First-principles data

Compound  Space group  Functional  Result
HgMnGa4S8  P-4  r2SCAN  avg. Bader vol. (Hg) 24.0 Å³; avg. Bader vol. (Mn) 14.3 Å³; avg. Bader vol. (Ga) 12.5 Å³; avg. Bader vol. (S) 28.1 Å³
K2In2SnO6  C2/m  r2SCAN  avg. Bader vol. (K) 19.1 Å³; avg. Bader vol. (In) 12.2 Å³; avg. Bader vol. (Sn) 10.4 Å³; avg. Bader vol. (O) 15.5 Å³
Li4Ca(BO3)2  Pnnm  r2SCAN  avg. Bader vol. (Li) 3.0 Å³; avg. Bader vol. (Ca) 11.6 Å³; avg. Bader vol. (B) 1.7 Å³; avg. Bader vol. (O) 16.9 Å³
Pd3Pt2Sn2  C2/m  r2SCAN  avg. Bader vol. (Pd) 16.1 Å³; avg. Bader vol. (Pt) 19.7 Å³; avg. Bader vol. (Sn) 14.8 Å³
Zn5Al  P4/mmm  r2SCAN  avg. Bader vol. (Zn) 14.8 Å³; avg. Bader vol. (Al) 14.0 Å³
Sc5Ir6Ga  Immm  r2SCAN  avg. Bader vol. (Sc) 9.2 Å³; avg. Bader vol. (Ir) 22.4 Å³; avg. Bader vol. (Ga) 11.9 Å³
Li4CrOsO6  C2  r2SCAN+U  avg. Bader vol. (Li) 2.9 Å³; avg. Bader vol. (Cr) 7.5 Å³; avg. Bader vol. (Os) 10.6 Å³; avg. Bader vol. (O) 12.7 Å³
La4Ni2N  C2/m  r2SCAN  avg. Bader vol. (La) 25.2 Å³; avg. Bader vol. (Ni) 24.0 Å³; avg. Bader vol. (N) 15.7 Å³
Ca2TeBr2  P-3m1  r2SCAN+rVV10  avg. Bader vol. (Ca) 14.3 Å³; avg. Bader vol. (Te) 47.0 Å³; avg. Bader vol. (Br) 41.9 Å³
C10H10FN2O2V  C2/c  r2SCAN+rVV10  avg. Bader vol. (N) 12.5 Å³; avg. Bader vol. (H) 5.6 Å³; avg. Bader vol. (V) 7.4 Å³; avg. Bader vol. (C) 10.6 Å³; avg. Bader vol. (O) 18.3 Å³; avg. Bader vol. (F) 15.9 Å³
YSc5Al4  P4/mmm  r2SCAN  avg. Bader vol. (Y) 25.3 Å³; avg. Bader vol. (Sc) 15.0 Å³; avg. Bader vol. (Al) 27.1 Å³
Ag3AsS4  P-43n  r2SCAN  avg. Bader vol. (Ag) 21.3 Å³; avg. Bader vol. (As) 14.0 Å³; avg. Bader vol. (S) 23.8 Å³
C13H13NOS  Pc  r2SCAN+rVV10  avg. Bader vol. (C) 10.3 Å³; avg. Bader vol. (H) 5.7 Å³; avg. Bader vol. (O) 16.7 Å³; avg. Bader vol. (N) 15.4 Å³; avg. Bader vol. (S) 27.3 Å³
YPd6Au6  Immm  r2SCAN  avg. Bader vol. (Y) 15.1 Å³; avg. Bader vol. (Pd) 15.4 Å³; avg. Bader vol. (Au) 20.2 Å³
Y2Co2Ru  C2/c  r2SCAN  avg. Bader vol. (Y) 15.7 Å³; avg. Bader vol. (Co) 18.0 Å³; avg. Bader vol. (Ru) 24.8 Å³
CsPb2VBr8  P-1  r2SCAN+U+rVV10  avg. Bader vol. (Cs) 38.5 Å³; avg. Bader vol. (Pb) 25.6 Å³; avg. Bader vol. (V) 10.2 Å³; avg. Bader vol. (Br) 37.1 Å³
LiTlCuBr4  P-1  r2SCAN+U+rVV10  avg. Bader vol. (Li) 3.9 Å³; avg. Bader vol. (Tl) 31.7 Å³; avg. Bader vol. (Cu) 13.7 Å³; avg. Bader vol. (Br) 36.3 Å³
Ag5CuSe4  Immm  r2SCAN  avg. Bader vol. (Ag) 20.2 Å³; avg. Bader vol. (Cu) 12.6 Å³; avg. Bader vol. (Se) 23.2 Å³
CoRuRh6  P4/mmm  r2SCAN  avg. Bader vol. (Co) 10.3 Å³; avg. Bader vol. (Ru) 13.3 Å³; avg. Bader vol. (Rh) 14.0 Å³
LaMoRuP2  I-4m2  r2SCAN  avg. Bader vol. (La) 21.5 Å³; avg. Bader vol. (Mo) 15.5 Å³; avg. Bader vol. (Ru) 17.2 Å³; avg. Bader vol. (P) 18.4 Å³
HfTiN2  P4/mmm  r2SCAN  avg. Bader vol. (Hf) 10.4 Å³; avg. Bader vol. (Ti) 8.5 Å³; avg. Bader vol. (N) 11.9 Å³
La2PtZn3Al4  P-4m2  r2SCAN  avg. Bader vol. (La) 22.7 Å³; avg. Bader vol. (Pt) 30.6 Å³; avg. Bader vol. (Zn) 22.9 Å³; avg. Bader vol. (Al) 13.3 Å³
Y7BCl12  R-3  r2SCAN+rVV10  avg. Bader vol. (Y) 15.6 Å³; avg. Bader vol. (B) 24.9 Å³; avg. Bader vol. (Cl) 30.6 Å³
ZrTiNb4  P2/m  r2SCAN  avg. Bader vol. (Zr) 16.9 Å³; avg. Bader vol. (Ti) 13.2 Å³; avg. Bader vol. (Nb) 20.5 Å³
Cu11P3  Amm2  r2SCAN  avg. Bader vol. (Cu) 10.8 Å³; avg. Bader vol. (P) 15.3 Å³
Ba4YNp3O12  C2/m  r2SCAN+U  avg. Bader vol. (Ba) 24.3 Å³; avg. Bader vol. (Y) 12.3 Å³; avg. Bader vol. (Np) 15.6 Å³; avg. Bader vol. (O) 15.1 Å³
PdZn3  Pmmn  r2SCAN  avg. Bader vol. (Pd) 17.6 Å³; avg. Bader vol. (Zn) 12.6 Å³
C7H8N2O2  Cc  r2SCAN+rVV10  avg. Bader vol. (C) 9.6 Å³; avg. Bader vol. (H) 5.3 Å³; avg. Bader vol. (O) 16.2 Å³; avg. Bader vol. (N) 11.4 Å³
Mn5Sb4  I4/m  r2SCAN  avg. Bader vol. (Mn) 14.0 Å³; avg. Bader vol. (Sb) 33.0 Å³
MnV(P2O7)2  P1  r2SCAN+U  avg. Bader vol. (Mn) 7.8 Å³; avg. Bader vol. (V) 6.1 Å³; avg. Bader vol. (P) 2.8 Å³; avg. Bader vol. (O) 15.6 Å³
MgIrPdZn  F-43m  r2SCAN  avg. Bader vol. (Mg) 4.9 Å³; avg. Bader vol. (Ir) 22.6 Å³; avg. Bader vol. (Pd) 18.4 Å³; avg. Bader vol. (Zn) 11.1 Å³
C8H16Br2S2Se  C2/c  r2SCAN+rVV10  avg. Bader vol. (C) 8.9 Å³; avg. Bader vol. (H) 6.3 Å³; avg. Bader vol. (Se) 25.3 Å³; avg. Bader vol. (S) 22.5 Å³; avg. Bader vol. (Br) 35.5 Å³